{"formula": "amorphous oxide of Ga and Zn in the atomic ratio 5:1", "case": "O atom (bonded to 3 Ga; 2.67 Å from the defect) (the lower in shift of 2 such) at an O vacancy holding two H (charge +2; as one H on metal and a hydroxyl; the missing O was bonded to 3 Ga; nearest metals Ga at 1.8 Å, Ga at 1.8 Å, Ga at 2.5 Å, Ga at 3.3 Å and Ga at 3.4 Å)", "xc": "DFT (r2SCAN)", "remark": "not checked against measurements; a learned potential made the glass; without the cell's charged background, about 0.2 eV higher per unit of positive charge; with the core hole its sign may differ", "O 1s binding energy shift in the initial-state approximation, relative to the O mean in the pristine film [eV]": 0.08, "defect-induced initial-state shift in the O 1s binding energy of the same atom [eV]": 0.21}
{"formula": "amorphous oxide of In and Zn in the atomic ratio 1:2", "case": "O atom (bonded to 2 In and 2 Zn; 3.87 Å from the defect) at an O vacancy holding one H (charge +1; as H on metal; the missing O was bonded to 3 In and 2 Zn; nearest metals Zn at 1.9 Å, In at 2.1 Å, In at 2.5 Å, In at 2.7 Å and Zn at 2.7 Å)", "xc": "DFT (r2SCAN)", "remark": "not checked against measurements; a learned potential made the glass; without the cell's charged background, about 0.2 eV higher per unit of positive charge; with the core hole its sign may differ", "O 1s binding energy shift in the initial-state approximation, relative to the O mean in the pristine film [eV]": 0.12, "defect-induced initial-state shift in the O 1s binding energy of the same atom [eV]": 0.46}
{"formula": "amorphous In-Ga-Zn oxide (In:Ga:Zn = 1:4:1)", "case": "O atom (bonded to 2 Ga and 1 Zn; 2.69 Å from the defect) at an O vacancy (charge 0; the missing O was bonded to 3 Ga; nearest metals Ga at 1.5 Å, Ga at 1.6 Å, Ga at 2.6 Å, Ga at 3.5 Å and Zn at 3.5 Å)", "xc": "DFT (r2SCAN)", "remark": "not checked against measurements; a learned potential made the glass; with the core hole its sign may differ", "O 1s binding energy shift in the initial-state approximation, relative to the O mean in the pristine film [eV]": -0.50, "defect-induced initial-state shift in the O 1s binding energy of the same atom [eV]": 0.38}
{"formula": "In-Ga-Zn oxide (amorphous, 2:1:2 metal atomic ratio)", "case": "O atom (bonded to 1 In, 1 Ga and 2 Zn; 3.66 Å from the defect) at an O vacancy with one H 2.2 Å away (charge -1; as H on metal; the missing O was bonded to 2 In and 1 Zn; the metals nearest to the vacant site are Zn at 1.7 Å, In at 2.0 Å, In at 2.4 Å, Zn at 2.9 Å and Ga at 3.5 Å)", "xc": "DFT (r2SCAN)", "remark": "not checked against measurements; a learned potential made the glass; metals trap two of the electrons, and in HSE06 such forms are almost never as stable as charge +1; without the cell's charged background, about 0.2 eV higher per unit of positive charge; with the core hole its sign may differ", "O 1s binding energy shift in the initial-state approximation, relative to the O mean in the pristine film [eV]": 0.33, "defect-induced initial-state shift in the O 1s binding energy of the same atom [eV]": 0.04}
{"formula": "amorphous oxide of In and Zn in the atomic ratio 1:1", "case": "O atom (bonded to 1 In and 2 Zn; to 2 In and 2 Zn without the defect; 3.12 Å from the defect) at an O vacancy holding one H (charge +1; as H on metal; the missing O was bonded to 1 In and 2 Zn; nearest metals Zn at 1.8 Å, Zn at 1.9 Å, In at 2.4 Å, In at 3.4 Å and Zn at 3.5 Å)", "xc": "DFT (r2SCAN)", "remark": "not checked against measurements; a learned potential made the glass; without the cell's charged background, about 0.2 eV higher per unit of positive charge; with the core hole its sign may differ", "O 1s binding energy shift in the initial-state approximation, relative to the O mean in the pristine film [eV]": -0.04, "defect-induced initial-state shift in the O 1s binding energy of the same atom [eV]": -0.10}
{"formula": "amorphous oxide of Ga and Zn in the atomic ratio 1:5", "case": "O atom (bonded to 1 Ga and 3 Zn; 2.61 Å from the defect) at an O vacancy (charge +2; the missing O was bonded to 5 Zn; nearest metals Zn at 2.3 Å, Zn at 2.3 Å, Zn at 2.4 Å, Zn at 2.6 Å and Zn at 2.7 Å)", "xc": "DFT (r2SCAN)", "remark": "not checked against measurements; a learned potential made the glass; includes a lasting rearrangement of the glass; without the cell's charged background, about 0.2 eV higher per unit of positive charge; with the core hole its sign may differ", "O 1s binding energy shift in the initial-state approximation, relative to the O mean in the pristine film [eV]": 0.45, "defect-induced initial-state shift in the O 1s binding energy of the same atom [eV]": 0.04}
{"formula": "bilayer of a-Al2O3 on top of a-InGaZnO4", "case": "model's only O atom bonded to three Al and one Zn in the amorphous Al2O3 in a stack", "xc": "PBEsol on HSE06 geometries", "remark": "atoms' shifts narrowly missed their lab check; one small model of the interface", "O 1s initial-state CLS with respect to the average line position in the a-Al2O3 interior [eV]": 0.23}
{"formula": "In-Ga-Zn oxide (amorphous, 3:2:1 metal atomic ratio)", "case": "O atom (bonded to 3 In and 1 Zn; 3.15 Å from the defect) at an O vacancy (charge +2; the missing O was bonded to 2 In, 1 Ga and 1 Zn; nearest metals In at 2.3 Å, In at 2.3 Å, Ga at 2.3 Å, Zn at 2.4 Å and Ga at 3.6 Å)", "xc": "DFT (r2SCAN)", "remark": "not checked against measurements; a learned potential made the glass; includes a lasting rearrangement of the glass; without the cell's charged background, about 0.2 eV higher per unit of positive charge; with the core hole its sign may differ", "O 1s binding energy shift in the initial-state approximation, relative to the O mean in the pristine film [eV]": 0.08, "defect-induced initial-state shift in the O 1s binding energy of the same atom [eV]": -0.07}
{"formula": "In-Ga-Zn oxide (amorphous, 2:3:1 metal atomic ratio)", "case": "O atom (bonded to 1 In and 3 Ga; 2.92 Å from the defect) at an O vacancy (charge 0; the missing O was bonded to 1 In, 1 Ga and 2 Zn; nearest metals Ga at 1.3 Å, Zn at 1.8 Å, Zn at 1.9 Å, In at 2.4 Å and In at 3.3 Å)", "xc": "DFT (r2SCAN)", "remark": "not checked against measurements; a learned potential made the glass; with the core hole its sign may differ", "O 1s binding energy shift in the initial-state approximation, relative to the O mean in the pristine film [eV]": 0.49, "defect-induced initial-state shift in the O 1s binding energy of the same atom [eV]": -0.02}
{"formula": "In-Ga-Zn oxide (amorphous, 1:2:1 metal atomic ratio)", "case": "O atom (bonded to 1 In, 1 Ga and 1 Zn; 2.87 Å from the defect) at interstitial H (charge -1; as H on metal; nearest metals Zn at 1.7 Å, Ga at 1.9 Å, Zn at 2.4 Å, Ga at 2.5 Å and In at 3.4 Å)", "xc": "DFT (r2SCAN)", "remark": "not checked against measurements; a learned potential made the glass; usually not the lowest form at this charge; without the cell's charged background, about 0.2 eV higher per unit of positive charge; with the core hole its sign may differ", "O 1s binding energy shift in the initial-state approximation, relative to the O mean in the pristine film [eV]": -0.11, "defect-induced initial-state shift in the O 1s binding energy of the same atom [eV]": -0.16}
{"formula": "non-crystalline InGaZnO4 formed by cooling at 3 kelvin per picosecond", "case": "O atom (of a hydroxyl; neighbours Ga at 1.95 Å (which has 4 O), Zn at 2.05 Å (4 O), Zn at 2.11 Å (4 O); H at 1.021 Å; 1.02 Å from the defect) at an O vacancy holding two H (charge +2; as one H on metal and a hydroxyl; the missing O was bonded to 2 In and 2 Zn; nearest metals In at 2.1 Å, In at 2.1 Å, Zn at 2.2 Å, Zn at 2.5 Å and Ga at 3.4 Å)", "xc": "DFT (r2SCAN)", "remark": "not checked against measurements; a learned potential made the glass; without the cell's charged background, about 0.2 eV higher per unit of positive charge; with the core hole its sign may differ", "O 1s binding energy shift in the initial-state approximation, relative to the O mean in the pristine film [eV]": 0.90, "defect-induced initial-state shift in the O 1s binding energy of the same atom [eV]": 1.51}
{"formula": "amorphous oxide of In and Ga in the atomic ratio 2:1", "case": "O atom (bonded to 2 In and 1 Ga; 3.68 Å from the defect) at an O vacancy holding two H (charge +2; as one H on metal and a hydroxyl; the missing O was bonded to 2 In and 2 Ga; nearest metals Ga at 1.8 Å, Ga at 1.9 Å, In at 2.7 Å, In at 3.2 Å and Ga at 3.5 Å)", "xc": "DFT (r2SCAN)", "remark": "not checked against measurements; a learned potential made the glass; includes a lasting rearrangement of the glass; without the cell's charged background, about 0.2 eV higher per unit of positive charge; with the core hole its sign may differ", "O 1s binding energy shift in the initial-state approximation, relative to the O mean in the pristine film [eV]": -0.66, "defect-induced initial-state shift in the O 1s binding energy of the same atom [eV]": 0.05}